Simulation summary

crystal & case & theory & remark & result \\
\hline
the aqueous oxidation of the Ga-As bond of Ga(OH)2(H2O)-AsH2 (a cluster model of GaAs) by HO2⁻ & 3 further explicit waters, etchant at 1 mol/L, multistep oxidation & r2SCAN-D4/SMD//B3LYP-D4 & this method missed its lab check; includes the metal's uptake of water; the metal may hold too few waters & Gibbs energy of the third intermediate relative to the separated reactants (with the bond whole and a new group other than water on the metal after the oxidant has split, 25 °C) -277.5 kJ/mol; Gibbs energy of the fourth transition state relative to the separated reactants, Ga-As breaks and 2 H transfers, 25 °C -272.9 kJ/mol \\
scission of the Si–O bond of Si(C$_6$H$_5$)(OH)$_2$-OSiH$_3$, a cluster model of a low-κ film or a silane monolayer, by HF together with H$_3$O⁺ in water & 3 additional explicit water molecules, 1 M preassociated etchant, associative pathway & LC-ωPBE-D3(BJ)/SMD//B3LYP-D4 & this method missed its lab check & Gibbs free energy of the third intermediate (adduct) relative to the separated reactants at 25 °C 40.2 kJ/mol; free energy of the product complex with respect to the isolated reactants at 25 °C 8.4 kJ/mol \\